Computed values

GaPd2Mn, (100)-oriented slab, about 8 Å thick ({110} on the underlying tetragonal axes) by HSE (remark: doubtful) => average DOS within approximately ±0.2 eV of the Fermi level 0.317 states/eV per atom, spin polarization ratio near the Fermi energy -6.36 %
ScZr2Bi (space group Cmcm), (001) surface, 4.3 Å film by r²SCAN => average DOS within approximately ±0.2 eV of the Fermi level 1.200 states/eV per atom